LDA predicts that NiBNP (P-6m2, no. 187) ((0001)-plane biaxial strain: +2.4%) (remark: doubtful) has an avg. Fermi velocity v_F of 2.733 10⁵ m/s.
LDA gives WC-type HfN (under 5 GPa pressure) (remark: doubtful) an avg. Fermi velocity v_F of 3.560 10⁵ m/s.
PBEsol gives Ca2CoAg (P4/mmm) (-2% biaxial strain in the (001) plane) an avg. Fermi velocity v_F of 2.910 10⁵ m/s, a max. atomic spin moment m_s of 0.333 μB, an elastic strain energy of 1.973 meV/atom and a mean in-plane stress (negative in compression) of -0.346 GPa.
PBEsol predicts that TiMoN2 (P-3m1, no. 164) (under 15 GPa pressure) (remark: doubtful) has an avg. Fermi velocity v_F of 3.675 10⁵ m/s.
WC predicts that LiNiO2 (C2/m, no. 12) has an avg. Fermi velocity v_F of 1.403 10⁵ m/s and a max. atomic spin moment m_s of 0.726 μB.
PBEsol predicts that 4H hexagonal Ag (initial symmetry P63/mmc) (remark: doubtful) has an avg. Fermi velocity v_F of 13.63 10⁵ m/s.
PW91 gives ScBN2 (P4/mmm) an avg. Fermi velocity v_F of 4.536 10⁵ m/s.
r2SCAN predicts that AuAgIn (R3m) (remark: doubtful) has an avg. Fermi velocity v_F of 10.04 10⁵ m/s.
vdW-DF-C09 predicts that BiSe (P63mc, no. 186) (remark: doubtful) has an avg. Fermi velocity v_F of 4.300 10⁵ m/s.
RPBE predicts that Ag2AuSn (P3m1, no. 156) ((0001) in-plane biaxial strain of +1.5%, no out-of-plane cell relaxation) has an avg. Fermi velocity v_F of 10.18 10⁵ m/s.
PBE gives Eu2TeSe (R-3m) an avg. Fermi velocity v_F of 1.411 10⁵ m/s and a max. atomic spin moment m_s of 6.607 μB.
MS2 gives rhombohedral CuScO2 (under 6 GPa pressure) (remark: doubtful) an avg. Fermi velocity v_F of 1.739 10⁵ m/s.
r2SCAN predicts that ordered Hf0.5Zr0.5N (P-6m2, no. 187) (remark: doubtful) has an avg. Fermi velocity v_F of 4.775 10⁵ m/s.
LDA gives 1T-PtSe2 (P-3m1, no. 164) (remark: doubtful) an avg. Fermi velocity v_F of 4.011 10⁵ m/s.
r2SCAN+SOC predicts that L12 LaPb3 (Pm-3m, no. 221) ((001)-plane biaxial strain: +1%) (remark: doubtful) has an avg. Fermi velocity v_F of 4.302 10⁵ m/s.
r2SCAN+rVV10 gives InAl2 (I4/mmm, no. 139) (under 12 GPa pressure) (remark: doubtful) an avg. Fermi velocity v_F of 12.24 10⁵ m/s.